κ-Ga2O3 (Pna21): calculated and measured properties

Band gap
- calculated, DFT-PBEsol: 2.34 eV
- calculated, DFT-r2SCAN: 3.16 eV
- calculated, DFT-HSE06: 4.28 eV
- calculated, G0W0 with spin-orbit coupling: 4.96 eV
- calculated, DFT-PBE: 2.48 eV
- calculated, GW (G0W0 from r2SCAN): 4.96 eV
- calculated, TASK: 4.19 eV
- calculated, DD-r2SCANH with spin-orbit coupling: 5.54 eV
- calculated, r2SCAN+SOC: 3.16 eV
- experiment: 4.9 eV (κ)

Direct gap
- calculated, DFT-PBEsol: 2.34 eV
- calculated, GW (G0W0 from r2SCAN): 4.96 eV
- calculated, r2SCAN+SOC: 3.16 eV
- calculated, DFT-r2SCAN: 3.16 eV
- calculated, DFT-HSE06: 4.28 eV
- calculated, DFT-PBE: 2.48 eV
- experiment: 5.0 eV (smallest direct gap, ε (κ))